Simulation summary

Within DFT (r2SCAN), wurtzite-structure Ga₀.₇₅Sc₀.₂₅N with 6.25% anion-site occupancy by oxygen and 2.08% charge-compensating metal-site vacancies (cell relaxed to zero stress, single Ga₃₅Sc₁₂N₄₅O₃ SQS, all units switched together via the layered hexagonal phase) (remark: the same calculation in r2SCAN+rVV10 missed its lab check; real films switch at far lower fields) is found to have a forward-switching intrinsic Ec, from the steepest gradient of the energy–polarization path of 25.2 MV/cm and an intrinsic Ec from the steepest slope of the path (backward) of 24.5 MV/cm. Pca2₁ HfO₂ with 3.12% Mg on cation sites, compensated by vacancies on 1.56% of O sites ((001) film with εxx = εyy = -3% in the film plane, one Hf₃₁MgO₆₃ SQS supercell, homogeneous reversal, former spacer layers carrying the polarization afterwards and former polar layers acting as spacers) was studied in r2SCAN+rVV10 (remark: this method missed its lab check; real films switch at far lower fields), where its forward-switching intrinsic Ec, from the steepest gradient of the energy–polarization path equals 17.6 MV/cm and its intrinsic Ec from the steepest slope of the path (backward) equals 16.1 MV/cm. Within DFT-PBEsol, wurtzite GaN with Ge on 6.25% of the cation sites and compensating vacancies on 2.08% of the cation sites (stress-free, one quasi-random Ga44Ge3N48 cell, uniform polarization reversal through the layered hexagonal structure) (remark: the same calculation in r2SCAN+rVV10 missed its lab check; real films switch at far lower fields) is found to have a forward-switching intrinsic Ec, from the steepest gradient of the energy–polarization path of 37.2 MV/cm and an intrinsic Ec from the steepest slope of the path (backward) of 37.2 MV/cm. Within DFT (LDA), wurtzite AlN:Hf with 18.8% cation-site substitution and 6.25% of cation sites vacant for charge compensation (cell relaxed to zero stress, single Al₃₆Hf₉N₄₈ SQS, all units switched together via the layered hexagonal phase) (remark: the same calculation in r2SCAN+rVV10 missed its lab check; real films switch at far lower fields) is found to have a forward-switching intrinsic Ec, from the steepest gradient of the energy–polarization path of 9.9 MV/cm and an intrinsic Ec from the steepest slope of the path (backward) of 11.3 MV/cm. Within r2SCAN+rVV10, Pca2₁ Hf₀.₅Zr₀.₅O₂ with 12.5% Nd on cation sites, compensated by vacancies on 3.12% of O sites (zero external stress, single Hf₁₄Zr₁₄Nd₄O₆₂ SQS cell, concerted ferroelectric switching by O migration across the cation layers via Pbcm) (remark: this method missed its lab check; real films switch at far lower fields) is found to have a forward-switching intrinsic Ec, from the steepest gradient of the energy–polarization path of 19.0 MV/cm and an intrinsic Ec from the steepest slope of the path (backward) of 32.1 MV/cm. wurtzite-structure AlN containing 8.33 at.% zinc and 8.33 at.% silicon relative to total cations (ε = +3% (biaxial), (0001) film, Al₄₀Zn₄Si₄N₄₈ SQS supercell, collective wurtzite-to-wurtzite inversion via the layered-hexagonal geometry) was studied in DFT-PBEsol (remark: the same calculation in r2SCAN+rVV10 missed its lab check; real films switch at far lower fields), where its forward-switching intrinsic Ec, from the steepest gradient of the energy–polarization path equals 22.9 MV/cm and its intrinsic Ec from the steepest slope of the path (backward) equals 23.4 MV/cm. polar orthorhombic (Pca21) HfO2 with V on 6.25% of the cation sites and N on 3.12% of the anion sites (stress-free, one quasi-random Hf30V2O62N2 cell, uniform polarization reversal with the polar and spacer layers swapping roles) was studied in DFT-PBEsol (remark: the same calculation in r2SCAN+rVV10 missed its lab check; real films switch at far lower fields), where its forward-switching intrinsic Ec, from the steepest gradient of the energy–polarization path equals 10.9 MV/cm and its intrinsic Ec from the steepest slope of the path (backward) equals 9.8 MV/cm. Pca2₁ ZrO₂ with 12.5% Cr on cation sites, compensated by vacancies on 3.12% of O sites (cell relaxed to zero stress, single Zr₂₈Cr₄O₆₂ SQS, all units switched together via the tetragonal structure) was studied in DFT (r2SCAN) (remark: the same calculation in r2SCAN+rVV10 missed its lab check; the tetragonal structure is distorted; real films switch at far lower fields), where its forward-switching intrinsic Ec, from the steepest gradient of the energy–polarization path equals 33.5 MV/cm and its intrinsic Ec from the steepest slope of the path (backward) equals 30.6 MV/cm. Pca2₁ HfO₂ with 6.25% Ba on cation sites, compensated by vacancies on 3.12% of O sites (zero external stress, single Hf₃₀Ba₂O₆₂ SQS cell, concerted ferroelectric switching by O migration across the cation layers via Pbcm) was studied in DFT-PBEsol (remark: the same calculation in r2SCAN+rVV10 missed its lab check; real films switch at far lower fields), where its forward-switching intrinsic Ec, from the steepest gradient of the energy–polarization path equals 17.7 MV/cm and its intrinsic Ec from the steepest slope of the path (backward) equals 17.7 MV/cm. Within r2SCAN+rVV10, polar orthorhombic (Pca21) ZrO2 with Sc on 6.25% of the cation sites and compensating vacancies on 1.56% of the O sites ((111) film at -2% biaxial strain, one quasi-random Zr30Sc2O63 cell, uniform polarization reversal through the tetragonal structure) (remark: this method missed its lab check; probably an upper bound; real films switch at far lower fields) is found to have a forward-switching intrinsic Ec, from the steepest gradient of the energy–polarization path of 7.4 MV/cm and an intrinsic Ec from the steepest slope of the path (backward) of 7.4 MV/cm. polar orthorhombic (Pca21) Hf0.5Zr0.5O2 with Mg on 3.12% of the cation sites and compensating vacancies on 1.56% of the O sites ((111) film at -1% biaxial strain, one quasi-random Zr16Hf15MgO63 cell, uniform polarization reversal with oxygen crossing the cation planes, through Pbcm) was studied in DFT-PBEsol (remark: the same calculation in r2SCAN+rVV10 missed its lab check; real films switch at far lower fields), where its forward-switching intrinsic Ec, from the steepest gradient of the energy–polarization path equals 15.8 MV/cm and its intrinsic Ec from the steepest slope of the path (backward) equals 15.9 MV/cm. Pca2₁ ZrO₂ with 6.25% Y on cation sites, compensated by vacancies on 1.56% of O sites (ε = +1% (biaxial), (001) film, Zr₃₀Y₂O₆₃ SQS supercell, uniform P reversal, oxygen moving across the cation planes via a Pbcm structure) was studied in DFT (LDA) (remark: the same calculation in r2SCAN+rVV10 missed its lab check; real films switch at far lower fields), where its forward-switching intrinsic Ec, from the steepest gradient of the energy–polarization path equals 15.7 MV/cm and its intrinsic Ec from the steepest slope of the path (backward) equals 14.8 MV/cm.